{"formula": "Ti₂SnC MAX phase", "sg": "P6₃/mmc", "xc": "DFT-HSE06", "remark": "not checked against measurements", "product of bulk resistivity and electron mean free path for current along a, with constant mean free path [×10⁻¹⁶ Ω m²]": 10.4, "c-axis ρ₀λ figure of merit in the constant-mean-free-path approximation [×10⁻¹⁶ Ω m²]": 27.5, "product of bulk resistivity and electron mean free path, averaged over current directions, with constant mean free path [×10⁻¹⁶ Ω m²]": 13.1}
{"formula": "Mn-substituted polar orthorhombic Hf₀.₅Zr₀.₅O₂ with Mn on 6.25% of cation sites and 3.12% of the O sites vacant to compensate it", "case": "stress-free, one quasi-random Hf15Zr15Mn2O62 cell", "xc": "DFT (LDA)", "remark": "not checked against measurements", "VRH bulk modulus [GPa]": 216, "shear modulus (Voigt–Reuss–Hill average) [GPa]": 99}
{"formula": "InGaZnO4", "sg": "P2/m", "case": "Al on Zn's site next to a vacancy of Zn, Ga and Zn ordered in rows, charge 0, spin 1/2, about C1 symmetry, nucleus: Ga with 5 O at 1.87 to 2.17 Å, 1.9 Å from the atom with the most spin", "xc": "DFT-HSE06", "remark": "this charge is never the stable one; the isotropic part lacks core polarization", "⁶⁹Ga principal hyperfine coupling constant (smallest in magnitude) [MHz]": -97.0, "intermediate-magnitude principal value of the ⁶⁹Ga hyperfine tensor [MHz]": -98.7, "largest-magnitude principal value of the ⁶⁹Ga hyperfine tensor [MHz]": -102}
{"formula": "α-TeO2", "sg": "P41212", "case": "Ge on Te's site", "xc": "DFT-HSE06", "remark": "a further charge may be stable", "highest stable charge q [e]": 0.00, "lowest thermodynamically stable charge state [e]": -2}
{"formula": "Ru(0001) (clean surface)", "case": "C atom (in C10H24N3W; bonded to 3 H and C; one of 6 alike) of reacted W(NtBu)2(NMe2)2 (split into C10H24N3W (on Ru) and C2H6N (on Ru)), coverage 0.63 per nm²", "xc": "r2SCAN on r2SCAN+rVV10 geometries", "remark": "other products may be lower; a charge-transfer final state, so the main line may lie higher", "final-state Bader charge of C, including the core-hole charge [e]": -1.10, "ΔN_Bader of the adsorbate (core-hole state minus ground state, overestimates charge transfer)": 0.65}
{"formula": "aqueous [Ga(C7H5O2)(H2O)5]²⁺", "case": "octahedral, singlet, ligand bound by 1 carboxyl O; ligand, in any protonation state: benzoate", "xc": "B3LYP-D4/C-PCM with no outer waters", "maximum harmonic vibrational wavenumber [cm⁻¹]": 3792}
{"formula": "gas-phase dissociative electron attachment e⁻ + GaMe2(NHMe) → GaMe(NHMe) + CH3⁻", "xc": "CCSD(T)//ωB97X-D3(BJ)", "remark": "not checked against measurements", "minimum energy thermochemically required for the reaction at 0 K [eV]": 3.25}
{"formula": "amorphous In-Ga oxide (In:Ga = 3:1)", "case": "O atom (bonded to 3 In and 1 Ga; 2.83 Å from the defect) at interstitial H (charge -1; as H on metal; nearest metals Ga at 1.5 Å, Ga at 3.0 Å, In at 3.0 Å, Ga at 3.1 Å and Ga at 3.2 Å)", "xc": "LAK on r2SCAN geometries", "remark": "such values missed their lab check; a learned potential made the glass; usually not the lowest form at this charge", "NQCC C_Q for ¹⁷O [MHz]": -1.38}
{"formula": "dissociation of adsorbed CH₃N(CH₃)CH₂CH(CH₂)O into CH₃N(CH₃)CH₂CHCH₂* and O* on Al-terminated θ-CuAl₂(001)", "xc": "harmonic transition-state theory on r2SCAN+rVV10//rev-vdW-DF2", "remark": "the same calculation in rev-vdW-DF2 missed its lab check on barriers", "base-10 logarithm of the per-site reverse rate constant in s⁻¹ at 300 °C and unit coverages": 0.1}
{"formula": "gas-phase dissociative ionization e⁻ + GaMe(Me-amd) → GaMe + Me-amd⁺ (rearranged) + 2 e⁻", "case": "Me-amd: N,N'-dimethylacetamidinato", "xc": "PBE0-D3(BJ)//ωB97X-D3(BJ)", "remark": "not checked against measurements", "minimum energy thermochemically required for the reaction at 0 K [eV]": 10.47}
{"formula": "clean (100)-oriented TiN surface", "case": "reaction [C2H5O]* + Ru(EtCp)2 → EtCp* + [C2H5O]Ru(EtCp) (Ru(EtCp)2 = bis(ethylcyclopentadienyl)ruthenium) at a full inhibitor layer of ethanol (bound by EtOH → C2H5O* + ½ H2; 6.7 per nm²), less one molecule per cell,, 1.78 nm² cell", "xc": "r2SCAN+rVV10", "remark": "not checked against measurements; a lower path may exist; from a constrained structure, not a true saddle", "E_TS − E(separated reactants) [eV]": 5.16}
{"formula": "monoclinic Ga₂O₃", "case": "Ag_Ga, on the Ga site with 6 O neighbours at a mean 2.00 Å, net spin 1 μB at charge -1 and 0 μB at charge -2", "xc": "DFT-HSE06", "remark": "such energies were too low in their lab check", "vertical photoionization energy for electron emission from charge state -2 [eV]": 2.09}
{"formula": "CCO adsorbed on Rh(211) precovered with 16.9 O per nm²", "case": "1.07 nm² cell", "xc": "r2SCAN+rVV10//rev-vdW-DF2", "remark": "the same calculation in rev-vdW-DF2 missed its lab check on clean surfaces; the surface itself rearranges; the layer rearranges into a lower form than its reference; may include a further rebuilding of the surface; the layer is metastable; the slab's lower magnetic state isn't used", "ΔE_f (vs. CH₄(g), H₂O(g), H₂(g)) [eV]": 3.75, "change in adsorption energy relative to the clean surface (positive = weaker binding) [eV]": 1.04}
{"formula": "amorphous In-Zn mixed oxide with a molar In-to-Zn ratio of 1:3", "case": "Zn atom (neighbours O at 1.91 and 1.94 Å; H at 1.67 and 1.70 Å; nearest metal Zn at 2.79 Å; 1.67 Å from the defect) at an O vacancy holding two H (charge +1; as two H on metals; the missing O was bonded to 4 Zn; nearest metals Zn at 1.7 Å, Zn at 2.0 Å, Zn at 2.5 Å, Zn at 3.2 Å and Zn at 3.5 Å)", "xc": "DFT-r2SCAN", "remark": "a learned potential made the glass; the structure isn't a minimum in HSE06; the isotropic part lacks core polarization; this form is never the stable one in HSE06", "⁶⁷Zn isotropic hyperfine parameter A_iso [MHz]": -5.9, "⁶⁷Zn hyperfine principal value (smallest in magnitude) [MHz]": 10.7, "intermediate-magnitude ⁶⁷Zn A-tensor principal component [MHz]": -13.0, "zinc-67 principal hyperfine parameter A of largest magnitude [MHz]": -15.5}
{"formula": "gas-phase DEA reaction e⁻ + SnBr → Sn + Br⁻", "xc": "CCSD(T)//ωB97X-D3(BJ)", "remark": "not checked against measurements; an atom's spin-orbit lowering may be too small", "minimum energy thermochemically required for the reaction at 0 K [eV]": 0.02}
{"formula": "C", "sg": "Fd-3m", "case": "interstitial N, charge -1", "xc": "DFT-r2SCAN", "smallest eigenvalue of the on-site force-constant matrix of N [eV/Å²]": 12.2, "intermediate principal value of the onsite force-constant tensor Φ_ii of the nitrogen atom [eV/Å²]": 73.5, "on-site spring constant k_max of nitrogen in the direction of greatest stiffness [eV/Å²]": 101}
{"formula": "ring-C5 adsorbed on Mo(321)", "case": "ring-C5: a ring of bare carbon atoms", "xc": "RPBE//rev-vdW-DF2", "remark": "the same calculation in rev-vdW-DF2 missed its lab check", "formation energy referenced to gas-phase CH₄ and H₂ [eV]": 8.88}
{"formula": "polar orthorhombic (Pca21) ZrO2 with La on 6.25% of the cation sites, Y on 6.25% of the cation sites and compensating vacancies on 3.12% of the O sites", "case": "stress-free, one quasi-random Zr28La2Y2O62 cell, single domain, axis 1 the long one and 3 along the polarization as counted from fluorite", "xc": "DFT-HSE06", "remark": "not checked against measurements; the polar phase is strongly distorted", "piezoelectric strain coefficient d31 [pm/V]": 3.4, "piezoelectric strain coefficient d32 [pm/V]": -3.6, "piezoelectric strain coefficient d15 [pm/V]": 1.2, "piezoelectric strain coefficient d24 [pm/V]": 15.1}
{"formula": "the aqueous cleavage of the Y-O bond of YF2(H2O)-OY(OH)2(H2O) (a cluster model of Y2O3) by F⁻", "case": "3 further explicit waters, etchant at 1 mol/L, a path on which the metal first binds the new group", "xc": "ωB97M-V/C-PCM//B3LYP-D4", "remark": "this method missed its lab check; includes the metal's uptake of water; the metal may hold too few waters; forms with a further bridge, which can be much lower, were left out", "Gibbs free energy of the reactant complex relative to the separated reactants at 25 °C [kJ mol⁻¹]": -133.5, "G(TS1) − G(separated reactants) for Y–F formation at 25 °C [kJ mol⁻¹]": -110.2, "G(first intermediate) − G(separated reactants) at 25 °C (intermediate with the bond intact and a new non-water group on the metal) [kJ mol⁻¹]": -154.7, "ΔG(separated reactants → TS2) at 25 °C with 2 H transfers in TS2 [kJ mol⁻¹]": -101.3, "ΔG of the second intermediate vs. separated reactants (bond intact, new ligand other than H2O on the metal, 25 °C) [kJ mol⁻¹]": -108.6, "ΔG‡ for Y-O bond cleavage via TS3 measured from the separated reactants at 25 °C [kJ mol⁻¹]": -93.6}
{"formula": "one Li atom on suspended single-layer 1H-WSe₂ containing one W vacancy", "case": "at its deepest site", "xc": "r2SCAN+rVV10", "z (mid-plane of the sheet = 0) [Å]": 0.00, "Q_B(Li) [e]": 0.88, "local magnetic moment on the Li atom from Hirshfeld partitioning [μ_B]": 0.01, "net spin moment [μ_B]": 1, "d_min(Li–Se) [Å]": 2.60}
{"formula": "Cl atom loss from gaseous SnCl₂(OH) to form SnCl(OH)", "xc": "r2SCAN-D4//ωB97X-D3(BJ)", "remark": "not checked against measurements", "dissociation energy at 0 K [eV]": 1.96}
{"formula": "amorphous In2O3", "case": "O atom (bonded to 3 In at 2.06 to 2.16 Å), defect-free, quenched sample 4", "xc": "HSE06 on r2SCAN geometries", "remark": "such values missed their lab check; a learned potential made the glass", "NQCC C_Q for ¹⁷O [MHz]": 4.64}
{"formula": "CH₃CH(CH₃)NC(CH₃)NC(CH₂)CH₃* ⟶ CH₃C(CH₂)NC(CH₃)NC(CH₃)CH₃* + H* at the Ni-terminated (100) facet of δ-phase Ni₂Si (lattice constants b < a < c)", "xc": "harmonic transition-state theory on rev-vdW-DF2", "remark": "this method missed its lab check on barriers", "log₁₀ of the forward rate constant k_f (s⁻¹) at 200 °C": 4.2, "log₁₀ of the forward rate constant k_f (s⁻¹) at 300 °C": 5.8, "log₁₀ of the forward rate constant k_f (s⁻¹) at 400 °C": 6.9, "base-10 logarithm of the per-site reverse rate constant in s⁻¹ at 300 °C and unit coverages": 7.6}
{"formula": "the second transition state in the aqueous oxidation of the Ge-H bond of Ge(GeH3)(OH)2-H (a cluster model of germanium) by HO2⁻", "case": "3 further explicit waters, etchant at 1 mol/L, multistep oxidation; at this point: H-O forms, Ge-H breaks and O-O breaks", "xc": "B3LYP-D4/C-PCM", "Ge–H distance to the leaving group [Å]": 1.669, "absolute value of the imaginary frequency [cm⁻¹]": 799}
{"formula": "wurtzite GaN with Ca on 4.17% of the cation sites and Zr on 4.17% of the cation sites", "case": "stress-free, one quasi-random Ga44Ca2Zr2N48 cell, lowest unconstrained path found for polarization reversal in 48 formula units", "xc": "HSE06 on r2SCAN+rVV10 geometries", "remark": "not checked against measurements", "ΔE_sw (switching barrier) [meV per formula unit]": 98.5}
{"formula": "CH₃C(ads) → CH₂C(ads) + H(ads) on NiAl(110) with mixed Al/Ni termination", "xc": "harmonic transition-state theory on rev-vdW-DF2", "remark": "this method missed its lab check on barriers", "log₁₀ of the forward rate constant k_f (s⁻¹) at 200 °C": 4.7, "log₁₀ of the forward rate constant k_f (s⁻¹) at 300 °C": 6.0, "log₁₀ of the forward rate constant k_f (s⁻¹) at 400 °C": 7.0, "base-10 logarithm of the per-site reverse rate constant in s⁻¹ at 300 °C and unit coverages": 7.6}
{"formula": "vanadium–vacancy pair, with V substituting for W and the vacancy on the Se sublattice, in free-standing single-layer 2H-WSe₂", "xc": "rev-vdW-DF2", "remark": "a carrier spreads over the cell; a lower bound, as the guest's own compounds aren't counted; not checked against measurements", "E^f(q = 0) at the W-rich limit, V chemical potential set by bulk bcc V [eV]": 1.74, "E^f(q = 0) at the Se-rich limit, V chemical potential set by bulk bcc V [eV]": 1.00}
{"formula": "Co/GaAs(110) (single adatom, bare surface)", "xc": "rev-vdW-DF2", "remark": "the same calculation in r2SCAN+rVV10 missed its lab check on metal adatoms; it lies within the top layers, so is no ordinary adatom", "adatom binding energy relative to the free atom (negative = bound) [eV]": -3.353}
{"formula": "gaseous TaF2Cl3", "case": "name: trichlorodifluorotantalum", "xc": "PBE0-D3(BJ)//ωB97X-D3(BJ)", "remark": "not checked against measurements", "vertical ionization energy [eV]": 12.01, "IE_ad [eV]": 10.54, "VEA [eV]": 1.51, "adiabatic electron affinity EA_ad [eV]": 2.25, "vertical detachment energy of the anion [eV]": 2.72}
{"formula": "Si₂* on Al-terminated Al₃Ta(110)", "xc": "rev-vdW-DF2", "net QTAIM charge on the adsorbate [e]": -2.00, "adsorption-induced work function shift Δφ for a surface area of 1.4 nm² per adsorbate [eV]": 0.37, "upper end of the adsorbate's harmonic vibrational spectrum [cm⁻¹]": 363}
{"formula": "Ga1 P1", "sg": "F4̄3m", "case": "(111) CTB, a rotation twin, under 2% tensile biaxial strain in the plane", "xc": "PBEsol on r2SCAN geometries", "remark": "not checked against measurements", "planar fault energy [mJ/m²]": 24.8}
{"formula": "single gas-phase pair of neutral K and In atoms", "case": "lowest electronic state found, relative to the separate atoms", "xc": "scalar-relativistic r2SCAN", "remark": "not checked against measurements", "interaction potential at an internuclear distance of 0.6 Å [eV]": 974.1, "interaction potential at an internuclear distance of 0.7 Å [eV]": 571.3, "interaction potential at an internuclear distance of 0.8 Å [eV]": 346.5, "interaction potential at an internuclear distance of 0.9 Å [eV]": 221.0, "interaction potential at an internuclear distance of 1 Å [eV]": 146.8, "interaction potential at an internuclear distance of 1.1 Å [eV]": 100.1}